First-principles data

Compound	Method	ΔE vs. initial structure [eV]
Si: the Si(001) surface with 2 F and 1 Si added, structure edd84a	PBEsol	0.17